First-principles data

Crystal; Symmetry; Method; Formation energy [eV per atom]; measured
Ba2LaCuTiO7; I4mm; r2SCAN meta-GGA; -2.8; -
MnNbAsO2; Ama2; r2SCAN meta-GGA; -1.7; -
LuNi4InSi; F-43m; r2SCAN meta-GGA; 0.2; -
V2SiB2; P-6m2; r2SCAN meta-GGA; -0.7; -
lithium hexafluorostannate; Fddd; r2SCAN meta-GGA; -2.9; -
Nd3Cu3Bi4; I-43d; DFT (PBE); -0.6; -
CsGa7; R-3m; DFT (PBE); -0.1; -
chalcopyrite ZnSiP2; I-42d; r²SCANh; -0.4; formation enthalpy -123.9 kJ/mol
UAsTe; P4/nmm; DFT (PBE); -0.7; -
VFeRu2; Fm-3m; r2SCAN meta-GGA; -0.2; -
LaBe2H7; P41212; r2SCAN meta-GGA; -0.2; -
Ti6RhSb; Pm-3; DFT (PBE); -0.4; -
Rb2NaLiTe2; P-4m2; r2SCAN meta-GGA; -1.2; -
Tl2PdI2Cl4; I4/mmm; r²SCAN+rVV10; -0.8; -
Na5CoO4F2; P-1; r2SCAN meta-GGA; -1.9; -
K2CoPd2S4; Fmmm; r2SCAN meta-GGA; -0.8; -
NHCl; P-1; r²SCAN+rVV10; 0.0; -
Li4CaP2; R-3m; r2SCAN meta-GGA; -1.0; -
GdNb2Mo3H4; P4/mmm; r2SCAN meta-GGA; -0.3; -
Cs2KYCl6; Fm-3m; r²SCAN0; -2.5; -
Ag2Sr8Se9; R-3m; DFT (PBE); -1.8; -
Li2Mn(SO4)F2; P-1; r²SCAN+U; -2.4; -
SrMgMnBi2; P-3m1; r2SCAN meta-GGA; -0.6; -
Rb5I3BrCl; R3m; r²SCAN+rVV10; -1.9; -